Computed values

PdB (I4₁/amd) by r2SCAN => volume 11 Å³/atom